{"formula": "Ti2PdNiSi4", "sg": "Pm", "case": "-2.4% uniaxial strain parallel to [010]", "xc": "BEEF-vdW", "density of states within about 0.2 eV of the Fermi level [states/eV per atom]": 0.438, "energy relative to the unstrained cell [meV/atom]": 1.270, "uniaxial stress, positive in tension [GPa]": 0.264}
{"formula": "post-perovskite gallium(III) oxide", "xc": "MACE-MPA-0 (machine-learned potential)", "energy relative to the R-3c structure [meV/atom]": 238.0}
{"formula": "YbI2", "sg": "Pnnm", "case": "+3.6% shear strain between [001] and [100]", "xc": "HSE06", "mean distance to the nearest neighbour [Å]": 3.102, "shortest distance from I to its first shell of neighbours [Å]": 3.102, "longest distance from I to its first shell of neighbours [Å]": 3.151}
{"formula": "GaInCr2O8", "sg": "P-3m1", "xc": "r²SCAN", "remark": "without LO-TO splitting", "highest zone-center phonon [cm-1]": 1027}
{"formula": "Sn2HfS4Se2", "sg": "C2/m", "xc": "LDA", "remark": "doubtful: the gap is so narrow that the bands may be crossed or inverted", "calculated band gap [eV]": 0.14}
{"formula": "dititanium carbide", "sg": "P-3m1", "xc": "r²SCAN", "volume [Å³/atom]": 13.3}
{"formula": "Cr3Pt2Pd5", "sg": "P4/mmm", "xc": "PET-OMat-S (machine-learned potential)", "elastic constant C44 [GPa]": 102.3, "Poisson's ratio (Hill average)": 0.282, "longitudinal speed of sound in a polycrystal [km/s]": 4.608, "transverse speed of sound in a polycrystal [km/s]": 2.538, "elastic Debye temperature [K]": 347.6}
{"formula": "Co2Pt", "sg": "C2/m", "case": "ferromagnetic configuration", "xc": "v2-sregTM", "magnetic moment [μB/atom]": 1.30}
{"formula": "manganese monoxide", "sg": "R-3m", "xc": "LDA+U", "largest spin moment on one atom [μB]": 4.523, "lab value": "ordered moment 4.7 μB (NaCl type, rhombohedrally distorted, for Mn)"}
{"formula": "Fe3B", "sg": "I-42m", "case": "+3% biaxial strain in the (001) plane", "xc": "r²SCAN", "magnetic moment [μB/atom]": 1.74}
{"formula": "Ga2TeS", "sg": "R3m", "xc": "HSE06+D3", "volume [Å³/atom]": 26.4}
{"formula": "CoNi2Al", "sg": "P4/mmm", "case": "lattice fixed to that of CoNi2Ga", "xc": "PBEsol+SOC", "magnetic moment [μB/atom]": 0.44}